Simulation summary

At the harmonic transition-state theory on optB88-vdW//rev-vdW-DF2 level, the splitting of surface-bound N2H4 into 2 surface-bound NH2 fragments on ruthenium(0001) with a pre-existing chlorine coverage of 5.9 atoms per nm² (surface cell area 1.02 nm²) (remark: the same calculation in rev-vdW-DF2 missed its lab check on clean surfaces' barriers; any barrier to entering the layer is left out) shows a log10 of the reaction probability per collision from the gas (300 °C, if the layer doesn't block it) of 0.0.
According to harmonic transition-state theory on rev-vdW-DF2, the reaction Rh(MeCp)(chd)* → Rh(cyclo[C(CH2)CHCHCHCH])(chd)* + H* on Rh(111) precovered with 7.6 CO per nm² (1.57 nm² cell, chd: 1,3-cyclohexadiene) (remark: this method missed its lab check on clean surfaces' barriers; any barrier to entering the layer is left out; may be too fast, as any rise to the separated fragments isn't counted) has a log10 of the reaction probability per collision from the gas (300 °C, if the layer doesn't block it) of 0.0.
At the harmonic transition-state theory on optB88-vdW//rev-vdW-DF2 level, the reaction CH3CH2I* → CH3CHI* + H* on Ir(111) precovered with 1.9 hfac per nm² (1.61 nm² cell, hfac: hexafluoroacetylacetonate) (remark: the same calculation in rev-vdW-DF2 missed its lab check on clean surfaces' barriers; any barrier to entering the layer is left out) shows a log10 of the reaction probability per collision from the gas (300 °C, if the layer doesn't block it) of -0.2.
According to harmonic transition-state theory on r2SCAN+rVV10//rev-vdW-DF2, the reaction MoH2Cp2* → MoH2(cyclo[CCHCHCHCH])(Cp)* + H* on Mo(111) (remark: the same calculation in rev-vdW-DF2 missed its lab check on barriers; it probably has a faster way to split; only an estimate, as no saddle converged; further bonds break past the saddle) has a log10 of the reaction probability per collision from the gas (300 °C) of 0.0.